Computed values

amorphous Zr57Hf16Y16Ti11 oxide was studied in r2SCAN+rVV10 (remark: a learned potential made the glass), where its ρ equals 6.028 g cm⁻³, its Young's modulus E equals 137.052 GPa, its mean cationic coordination number ⟨CN⟩ equals 6.575, its average bond length equals 2.152 Å and its formation energy per atom (E_form) equals -3.687 eV atom⁻¹.